{"compound": "TaZrPb2O6", "space_group": "P4/mmm, tetragonal", "method": "r2SCAN+rVV10", "density of states N(E) averaged over approximately EF ± 0.2 eV [states/eV per atom]": 0.390}
{"compound": "SnHfO4", "space_group": "R-3m, rhombohedral", "method": "r²SCAN", "formation enthalpy [eV/atom]": -2.73}
{"compound": "GeBi2Te4", "space_group": "R-3m, rhombohedral", "method": "HSE06", "calculated min. direct gap [eV]": 0.860, "lab value": "band gap 0.18 eV"}
{"compound": "InGaSb2", "space_group": "P3m1, trigonal", "method": "PET-MAD-S 1.6 (machine-learned potential)", "formation enthalpy [eV/atom]": -0.20}
{"compound": "GeTi3O8", "space_group": "Pmmm, orthorhombic", "system": "with the lattice vectors of GeSn3O8", "method": "PW91", "mh* (harmonic average over directions) [m₀]": 2.026}
{"compound": "AgCu2Sn", "space_group": "Fm-3m", "system": "+1.5% biaxial strain in the (111) plane", "method": "PBE+D3(BJ)", "density of states N(E) averaged over approximately EF ± 0.2 eV [states/eV per atom]": 0.233, "Fermi velocity averaged over the Fermi surface [10⁵ m/s]": 11.33}
{"compound": "TiSiO4", "space_group": "C2, monoclinic", "method": "HSEsol", "calculated min. direct gap [eV]": 5.519}
{"compound": "Pb3MgO4", "space_group": "I4mm, tetragonal", "system": "+2.25% biaxial strain parallel to (001)", "method": "PBE", "remark": "doubtful", "mh* (harmonic average over directions) [m₀]": 2.434}